IrGaAl4 [I41/amd] / PBEsol / electronic density of states near the Fermi level (within about 0.4 eV): 0.332 states/eV per atom / Voigt–Reuss–Hill shear modulus: 49.00 GPa / polycrystalline Young's modulus (Hill): 126.7 GPa / C11: 143.7 GPa / C12: 73.24 GPa / C13: 80.65 GPa
Bi2I2SSe, bromine-on-iodine substitution (BrI) (site 2 of 2) in a sheet, 1 in every 12 substituted / r2SCAN+D3(BJ) (remark: doubtful: it includes the strain energy of another functional's geometry) / substitution energy E_sub: -0.32 eV
Ti2MoGe2Si4 [C222], (001) surface, 13.1 Å film / HSEsol / electronic density of states near the Fermi level (within about 0.2 eV): 0.512 states/eV per atom
C4Ge3Si7 [R3, #146], neutral missing silicon atom (VSi) (next to 3 C), 42-atom supercell, referenced to the pure elements / r2SCAN / energy of formation: 2.92 eV